First-principles data

With TASK, we obtain for an O vacancy with added N near the interface of HfO2/SiO2 on Si(001) (0.1 Å into the amorphous SiO2 from interface 1, the upper (001) face of Si against SiO2) (remark: one site in one model; one charge is only metastable; the same calculation in HSE06 missed its lab check) a 0/-1 trap level above the silicon valence band edge of -0.16 eV.
Calculations on a V_Si-3H complex near the Si4O5N2/Si(001) interface (1.0 Å into the Si from interface 1) with DFT-HSE06 (remark: one site in one model; one charge is only metastable; includes a wider rearrangement of the stack; its depth differs with its charge; this method missed its lab check) yield a +3/+2 trap level above the silicon valence band edge of -1.23 eV.
With DFT-HSE06, we obtain for an O vacancy with added 2 H near the interface of SiO2 on Si(001) (model 2) (1.4 Å into the amorphous SiO2 from interface 1) (remark: one site in one model; a metastable level; the passivant doesn't stay bonded at the defect; this method missed its lab check) a +2/+1 trap level above the silicon valence band edge of 0.61 eV.
With DFT-HSE06, we obtain for the H interstitial near the interfaces of a Hf0.5Zr0.5O2/SiO2/Si(001) gate stack (3.1 Å into the amorphous Hf0.5Zr0.5O2 from interface 2, the first interface of SiO2 with Hf0.5Zr0.5O2, bonded to 1 O at charge +1, bonded to 2 Hf + 1 Zr at charge -1) (remark: one site in one model; one charge is only metastable; the glass itself may hold the carrier; the H stays a proton, with its electrons on the stack's own atoms; this method missed its lab check) a +1/0 trap level above the silicon valence band edge of 1.56 eV, an E_CBM(Si) − ε(+1/0) of -0.43 eV, a defect level (+1/0) above E_V of a-SiO2 of 5.03 eV, an energy from the +1/0 transition level up to the amorphous SiO2 CBM of 2.44 eV, a defect level (+1/0) above E_V of a-Hf0.5Zr0.5O2 of 4.71 eV and an energy from the +1/0 transition level up to the amorphous Hf0.5Zr0.5O2 CBM of 0.60 eV.